Simulation summary

Calculations on a sheet of WMoTe4 with r2SCAN yield an ionisation energy of 4.97 eV.
With PBE, we obtain for an ultrathin sheet of Sb2Te3 an ionisation energy of 5.02 eV.
With PBEsol, we obtain for an ultrathin sheet of MoTe4Br (uniaxially strained in-plane by +2%, normal to a shortest lattice vector) an ionisation energy of 4.99 eV.
With MS2, we obtain for an ultrathin sheet of Mo2S3Se (remark: doubtful) an ionisation energy of 5.69 eV.
Calculations on an ultrathin sheet of InS (in the unit cell of InSe) with SCAN yield an ionisation energy of 6.39 eV.
Calculations on a sheet of WSSe with WC (remark: doubtful) yield an ionisation energy of 5.24 eV.
With LDA, we obtain for an ultrathin sheet of Bi3Sb3SeS2Te6 (both in-plane lattice constants changed by +0.8%) (remark: doubtful) an ionisation energy of 5.21 eV.
With LDA, we obtain for an ultrathin sheet of GeP (both in-plane lattice constants changed by -0.5%) an ionisation energy of 5.84 eV.
Calculations on an ultrathin sheet of MnBi2S4 with RPBE yield an ionisation energy of 5.64 eV.
Calculations on a sheet of GaSe (on the lattice of GaTe) with PBE yield an ionisation energy of 5.69 eV.
Calculations on an ultrathin sheet of Zr2As2ClBr with PBE (remark: doubtful) yield an ionisation energy of 5.03 eV.
With r2SCAN+rVV10, we obtain for an ultrathin sheet of Ge2SeTe (both in-plane lattice constants changed by +3%) an ionisation energy of 4.75 eV.
Calculations on a sheet of Bi2Sb4Se3Te6 (+4% biaxial strain in its plane) with r2SCAN yield an ionisation energy of 5.51 eV.
Calculations on an ultrathin sheet of GeSe (both in-plane lattice constants changed by +3.2%) with PBE yield an ionisation energy of 4.77 eV.
Calculations on an ultrathin sheet of WS2 with PBEsol yield an ionisation energy of 5.73 eV.
Calculations on an ultrathin sheet of In2TeSe with PBEsol (remark: doubtful) yield an ionisation energy of 5.46 eV.
With PBE, we obtain for a sheet of TiSnS4 an ionisation energy of 6.41 eV.
With PBE, we obtain for an ultrathin sheet of MoSe2 (+1% uniaxial strain along the shortest lattice vector) an ionisation energy of 5.35 eV.
Calculations on a sheet of Sc2Se2Te (on the lattice of Ga2Se2Te) with HSE06 yield an ionisation energy of 5.45 eV.
Calculations on a sheet of InGaSSe (+1.2% uniaxial strain in its plane, at right angles to a shortest lattice vector) with PBE (remark: doubtful) yield an ionisation energy of 6.04 eV.
Calculations on an ultrathin sheet of MoSeTe (both in-plane lattice constants changed by +3.6%) with HSE06@PBE yield an ionisation energy of 5.30 eV.
With PBEsol+D3, we obtain for an ultrathin sheet of BiTeI (both in-plane lattice constants changed by -0.75%) (remark: doubtful) an ionisation energy of 5.49 eV.
Calculations on an ultrathin sheet of In2S3 with PBEsol yield an ionisation energy of 5.90 eV.
Calculations on an ultrathin sheet of Ge2SbAlS5 (both in-plane lattice constants changed by +1.6%) with PBEsol (remark: doubtful) yield an ionisation energy of 5.07 eV.